{"compound": "hydroxylated α-cristobalite SiO₂(101) (single silanols, 4.9 OH/nm²)", "system": "band of the O-H stretch of hydrogen-bonded OH bonded to Si (one mode per cell) at the reacting site after the step O-H* + HfCp(NMe2)3 → O-Hf(NMe2)3* + CpH, in-plane cell area of 1.6 nm²", "method": "PBEsol", "remark": "not checked against measurements; the product may have lower forms", "infrared intensity (per cell, field normal to the surface) [km/mol]": 940}